Calculated properties

Compound, Space group, System, Functional, Remark, Result
FeBiO₄, #109, -, PBEsol+DMFT, -, largest screened d-shell local moment in the paramagnetic phase 3.579 Bohr magnetons; max. d-shell μ_inst 3.738 Bohr magnetons
Co₃NiAl₃, #160, "(112̄0)-oriented surface, 5.3 Å thin film", PBEsol, -, WF 4.4 eV
Zr2Ni2Ag, P4/mbm, -, PBEsol, -, formation enthalpy -0.4 eV/atom
La₆OsI₁₀, #2, "neutral osmium on the iodine site (site 4 of 5), calculated in a cell of 34 atoms", N12-SX, -, calculated largest E_g near the Fermi energy 0.827 eV; calculated E_gap (HOMO-LUMO) 0.827 eV; total magnetic moment per cell 1 Bohr magnetons; largest on-site spin moment 0.111 Bohr magnetons
RuRh₂, #139, -, HSE06, -, calculated electronic band gap 0.0 eV
fluorite-type PtSn₂, #225, -, HSEsol, -, DOS near E_F (about ±0.4 eV) 0.283 states/eV per atom
Mg₃ZnAl, #12, -, r2SCAN-L, -, DOS near E_F (about ±0.2 eV) 0.322 states/eV per atom
CsAlH2, Cmcm, "(100) surface, 11.9 Å film", vdW-DF, -, calculated electronic band gap 0.6 eV
AgCu₁₅Al₄, #123, -, HISS, -, DOS near E_F (about ±0.4 eV) 0.229 states/eV per atom
V₅W₄Ru, #123, "(110)-oriented surface, 8.6 Å thin film", AM05, -, DOS near E_F (about ±0.2 eV) 0.866 states/eV per atom
ScCrS₃, #148, "calcium atom occupying a scandium lattice site, on 1 of 6 sublattice sites", PBEsol+DMFT, -, largest screened d-shell local moment in the paramagnetic phase 3.057 Bohr magnetons; max. d-shell μ_inst 3.281 Bohr magnetons
ZrTe2, P63mc, -, r2SCAN, -, DOS near E_F (about ±0.4 eV) 0.237 states/eV per atom
Fe₃Co₅, #156, "gold atom occupying a cobalt lattice site (site 1 of 5), with 20% gold", PBEsol+SOC, -, DOS near E_F (about ±0.4 eV) 1.222 states/eV per atom; largest on-site spin moment 2.694 Bohr magnetons; largest orbital moment magnitude on any atom 0.108 Bohr magnetons
ZrPtS3Te, P3m1, "neutral Te vacancy, 24-atom cell, from the pure elements", PET-OMat-S (machine-learned potential), doubtful: it includes the strain energy of another functional's geometry, formation energy E_f 1.3 eV
Mg₅Pt₆In, #71, "(001)-oriented surface, 6.3 Å thin film", PBEsol, -, DOS near E_F (about ±0.2 eV) 0.363 states/eV per atom
Ca₄IrO₆, #167, "indium atom occupying an iridium lattice site, on 1 of 4 sublattice sites", PBEsol, -, total magnetic moment per cell 4 Bohr magnetons; largest on-site spin moment 0.647 Bohr magnetons
PtAgO2, C2/m, "(010) surface, 7.7 Å film", optB86b-vdW, doubtful: it includes the strain energy of another functional's geometry, surface energy per unit area 1.8 J m-2
Mo3VSe8, Pmm2, "neutral Se vacancy (site 2 of 4), 24-atom cell, from the pure elements", rMS-RPBEl, doubtful: it includes the strain energy of another functional's geometry, formation energy E_f 2.3 eV
BaSe₂S, #113, "(100)-oriented surface, 14.1 Å thin film", PBEsol+D3(BJ), -, calculated lowest direct band-gap energy E_dir 0.992 eV
In₂MnZr₂S₆, #12, "neutral zirconium monovacancy, 33-atom supercell, elemental reference states", r2SCAN+rVV10, not the ground state; doubtful: it includes the strain energy of another functional's geometry, formation energy E_f 6.7 eV
In₃GaSe₃S, -, "tin atom occupying a gallium lattice site in a sheet, on 1 of 4 sublattice sites", r2SCAN+rVV10, doubtful, WF 4.6 eV
Ni3GaTe2, -, sheet, HSE12s, doubtful, WF 4.6 eV
Cd2ZnS2Te, Cm, "neutral Te vacancy, 36-atom cell", LDA, -, calculated largest E_g near the Fermi energy 0.870 eV; calculated E_gap (HOMO-LUMO) 0.870 eV
Ta₂W₄Mo, #8, "(010)-oriented surface, 11.2 Å thin film", EAM (force field), -, surface energy per unit area 2.4 J m-2